First-principles data

According to HSE06 on r2SCAN geometries, an In atom (bonded to 5 O; 3.18 Å from the defect) at an O vacancy holding one H (charge -1; as H on metal; the missing O was bonded to 1 In, 1 Ga and 1 Zn; nearest metals In at 1.8 Å, Zn at 1.9 Å, Ga at 2.1 Å, In at 2.7 Å and In at 3.5 Å) in am-InGaZnO4 (remark: such values missed their lab check, which had only other elements; a learned potential made the glass; it may ionize in a larger cell; metals trap two of the electrons, and in HSE06 such forms are almost never as stable as charge +1) has a quadrupole coupling constant C_Q of ¹¹⁵In of -164 MHz.